bare (10-10) face of AlN, surface N atom (bonded to 3 Al, and to Si of the adsorbate; 0.1 Å above the adsorbate-free surface's top heavy atom) beside the adsorbed product of the step SiH3(NiPr2) → SiH3* + NiPr2*, surface coverage 1.08 nm⁻² by r2SCAN+rVV10 (remark: the product may have lower forms) → shortest N–Al bond 1.93 Å, maximum bond distance r_max(N–Al) 1.96 Å, N(surface)-Si(adsorbate) bond distance 1.72 Å